| compound | system | functional | remark | result |
|---|---|---|---|---|
| gaseous SiH(SH) | name: hydrido(sulfanyl)silicon | PBE0-D3(BJ)//ωB97X-D3(BJ) | not checked against measurements | vertical ionization energy 9.06 eV; adiabatic ionization energy 8.69 eV; vertical electron affinity 0.73 eV; adiabatic electron affinity 0.92 eV; anion vertical detachment energy 1.00 eV |
| gaseous Se(tBu)Cl | name: (tert-butyl)chloroselenium | ωB97M-V//ωB97X-D3(BJ) | not checked against measurements | vertical ionization energy 8.51 eV; adiabatic ionization energy 8.38 eV; adiabatic electron affinity 1.45 eV; anion vertical detachment energy 2.99 eV |
| gaseous SiCpF | name: (cyclopentadienyl)fluorosilicon | CCSD(T)//ωB97X-D3(BJ) | not checked against measurements | vertical ionization energy 9.14 eV; adiabatic ionization energy 8.34 eV |
| gaseous AlH2(vinyl) | name: dihydrido(vinyl)aluminium | CCSD(T)//ωB97X-D3(BJ) | not checked against measurements | vertical ionization energy 10.60 eV; adiabatic ionization energy 9.45 eV; adiabatic electron affinity 0.32 eV; anion vertical detachment energy 0.88 eV |
| gaseous VO2(OH) | name: hydroxodioxovanadium | r²SCAN-D4//ωB97X-D3(BJ) | not checked against measurements; the double hybrid and the other functionals disagree | vertical ionization energy 10.94 eV; adiabatic ionization energy 10.43 eV; anion vertical detachment energy 2.51 eV |
| gaseous CFCl2Br | name: bromodichlorofluoromethane | r²SCAN-D4//ωB97X-D3(BJ) | this method's mean absolute error is over its lab check's limit | vertical ionization energy 10.59 eV |
| gaseous SnCl2(NH3) | name: amminedichlorotin | B2GP-PLYP-D3(BJ)//ωB97X-D3(BJ) | not checked against measurements | vertical ionization energy 9.23 eV; adiabatic ionization energy 8.79 eV; adiabatic electron affinity (the anion is in loosely held pieces) 0.92 eV; anion vertical detachment energy (the anion is in loosely held pieces) 1.93 eV |
| gaseous i-C3F7CN | name: heptafluoroisobutyronitrile | B2GP-PLYP-D3(BJ)//ωB97X-D3(BJ) | - | vertical ionization energy 13.71 eV |
| gaseous LaBr | name: lanthanum monobromide | r²SCAN-D4//ωB97X-D3(BJ) | a ground state's spin is unsure; not a one-electron transition, so may not be a spectrum's first strong band | vertical ionization energy 5.73 eV |
| gaseous ZrCl3 | name: zirconium trichloride | CCSD(T)//ωB97X-D3(BJ) | - | vertical ionization energy 8.08 eV |
| gaseous SiF(NMe2) | name: (dimethylamido)fluorosilicon | ωB97M-V//ωB97X-D3(BJ) | not checked against measurements | vertical ionization energy 9.40 eV; adiabatic ionization energy 8.95 eV |
| gaseous SrCl2 | name: strontium dichloride | r²SCAN-D4//ωB97X-D3(BJ) | not checked against measurements | vertical ionization energy 9.67 eV; adiabatic ionization energy 9.02 eV; vertical electron affinity 0.96 eV; adiabatic electron affinity 1.11 eV; anion vertical detachment energy 1.22 eV |